- Al2Sr in #129: r2SCAN decomposition energy ΔEd (compound minus competing phases) 17 meV atom⁻¹, total density of states (TDOS) at EF 0.19 per eV per atom
- Cu2B3N3I2 in #150: r2SCAN+rVV10 decomposition energy ΔEd (compound minus competing phases) 31 meV atom⁻¹
- Zr6CCl12 in #148: r2SCAN+rVV10 decomposition energy ΔEd (compound minus competing phases) 45 meV atom⁻¹
- In4Ir4Sc in #166: r2SCAN decomposition energy ΔEd (compound minus competing phases) 31 meV atom⁻¹, total density of states (TDOS) at EF 0.34 per eV per atom
- thulium pyrogermanate in #12: r2SCAN decomposition energy ΔEd (compound minus competing phases) 32 meV atom⁻¹
- Ga8Rh7 in #221: r2SCAN decomposition energy ΔEd (compound minus competing phases) 22 meV atom⁻¹, total density of states (TDOS) at EF 0.28 per eV per atom
- CaSiAs2 in #122: r2SCAN decomposition energy ΔEd (compound minus competing phases) 73 meV atom⁻¹
- SrK2Br3Cl in #81: r2SCAN decomposition energy ΔEd (compound minus competing phases) 34 meV atom⁻¹
- potassium pentafluorotellurate in #129: r2SCAN decomposition energy ΔEd (compound minus competing phases) 6 meV atom⁻¹
- Al6TbLa2 in #191: r2SCAN decomposition energy ΔEd (compound minus competing phases) 55 meV atom⁻¹, total density of states (TDOS) at EF 0.47 per eV per atom
- MnBrCl in Pmm2: r2SCAN+rVV10 decomposition energy ΔEd (compound minus competing phases) 79 meV atom⁻¹
- Th3C2NF in #166: r2SCAN decomposition energy ΔEd (compound minus competing phases) 73 meV atom⁻¹